formula & symmetry & method & result \\
\hline
CaScAl$_{6}$ & P4/mmm & r²SCAN & a-axis lattice constant 4.183 Å; c-axis lattice parameter 8.342 Å; density 2.809 g/cm³; average nearest-neighbor distance ⟨d$_{NN}$⟩ 2.920 Å; d$_{min}$(Sc–first shell) 2.907 Å; longest Sc bond length in the first coordination shell 2.958 Å \\
Cd$_{3}$GeS$_{3}$Te & Amm2 & DD-r2SCANH & calculated energy gap 1.65 eV \\